Computed values

PET-MAD-S 1.6 (machine-learned potential) predicts that In_Sb in trigonal Hf6NiSb2 (space group P31m) (sublattice concentration 1/6) has an energy of substitution of 1.2 eV. r2SCAN meta-GGA predicts that Cd substituting for Al in wurtzite AlN (space group P63mc) (1 in 18) (remark: doubtful) has an energy of substitution of 6.5 eV. PBE+D3(BJ) gives vanadium at the tin position in monoclinic SnPtS3Se (space group Pm) (sublattice concentration 1/4) an energy of substitution of -0.1 eV. MACE-MPA-0 (machine-learned potential) gives Cl_Se in orthorhombic CdZn2S2Se (space group Imm2) (sublattice concentration 1/5) an energy of substitution of -0.2 eV.